Simulation summary

Task: estimate the r2SCAN result for an ordered alloy with B substituting for 1 of 8 Si atoms in Si (space group Fd-3m) (neutral Si7B cell of symmetry P-43m, in shear on (111) along [11-2], other stresses relaxed).
Answer: volume change (at 21% shear strain) -1.3 %, volume change (at 24.5% shear strain) -1.8 %, volume change (at 28% shear strain) -2.5 %, volume change (at 31.5% shear strain) -3.2 %, volume change (at 35% shear strain) -4.1 % and volume change (at 36.8% shear strain) -4.6 %